Calculations on Al4GaAsSb4 (space group #8) with PBEsol yield a volume of 27.8 Å³/atom. Calculations on SrAu4Bi4 (space group I4/m) with PET-OMat-S (machine-learned potential) yield a bulk modulus of 36 GPa. With SCAN, we obtain for Sn2PbSe3 (space group #164) (remark: doubtful: it includes the strain energy of another functional's geometry) an energy of formation of -0.42 eV/atom. Calculations on AgLi2F3 (space group #164) (pressurized to 3 GPa) with AM05 (remark: doubtful) yield a hole mass (harmonic mean over directions) of 2.801 m_e.